DFT results

We ran r2SCAN+rVV10 on BCl3 adsorbed on hydroxylated α-Al2O3(0001), with 5.1 terminal OH and 5.1 bridging OH per nm² (coverage 0.73 per nm², intact) (remark: at best metastable, as a reacted form is lower in r2SCAN+rVV10) and found that its shortest interfacial B-O bond, adsorbate B to substrate O is 1.52 angstrom, its min. d(H···Cl), H-bond with surface O-H as the donor is 2.18 angstrom and its largest change in boron-chlorine bond length on adsorption is 0.143 angstrom.